1. ZnLi2SiS4 (Pc), (010) face: r²SCAN ionization potential 6.4 eV
2. ordered Sn0.5Si0.5I4 (P2_13), (210) face: r²SCAN+rVV10 ionization potential 6.6 eV
3. BeCu2SiS4 (I-42m), (102) face: r²SCAN ionization potential 5.5 eV
4. WKO3 (Pn-3), (111) face: r²SCAN+rVV10 ionization potential 3.5 eV
5. thallium metaphosphate (TlPO3) (P-42_1c), (001) face: r²SCAN ionization potential 6.1 eV
6. dibarium trisilicate (Ba2Si3O8) (P2_1/c), (001) face: r²SCAN ionization potential 4.7 eV
7. SnThLaCs3S6 (P6_322), (0001) face: r²SCAN+rVV10 ionization potential 1.7 eV
8. InCuBaS3 (Cmcm), (130) face: r²SCAN+rVV10 ionization potential 4.2 eV
9. SiB6CP6 (R3m), (11-20) surface: r²SCAN+rVV10 ionization potential 5.6 eV
10. Nb3Ba4F23 (Cc), (010) face: r²SCAN ionization potential 8.6 eV
11. PaNaO3 (R3c), (11-20) face: r²SCAN+rVV10 ionization potential 5.7 eV
12. theta-Al2O3 (C2/m), (100) surface: r²SCAN ionization potential 7.1 eV
13. BeCdS2 (Pna2_1), (100) face: r²SCAN+rVV10 ionization potential 6.5 eV
14. AlCaLiN2 (P2/m), (201) face: r²SCAN ionization potential 2.9 eV
15. BaSnS2 (P21/c), (010) surface: r²SCAN ionization potential 4.0 eV
16. HfMgSr3N4 (Pnna), (001) face: r²SCAN+rVV10 ionization potential 2.6 eV
17. SnGa2ZnN4 (I-42m), (102) face: r²SCAN ionization potential 5.3 eV
18. Ag2SrO4 (P4_2/mmc), (100) face: r²SCAN ionization potential 4.5 eV
19. Al2MgCaLi2N4 (P-1), (100) face: r²SCAN ionization potential 2.0 eV
20. Hf2LiO4F (Cmcm), (001) face: r²SCAN ionization potential 6.9 eV
21. ZnMg2P2 (I-42d), (110) face: r²SCAN ionization potential 5.2 eV
22. Ba2PdTiO6 (Fm-3m), (211) surface: r²SCAN+rVV10 ionization potential 5.5 eV
23. Sm3SbO7 (Cmcm), (011) face: r²SCAN (remark: 4f levels left out) ionization potential 6.0 eV
24. AlInO3 (R3c), (11-20) face: r²SCAN ionization potential 6.8 eV